1. HfVSnS6 (space group Cm), 2D sheet, 1 ML: HSE06+D3(BJ) ionization potential 6.92 eV
2. VSe2H, neutral H vacancy in a sheet, 48-atom cell: DFT-r2SCAN ionization potential 5.78 eV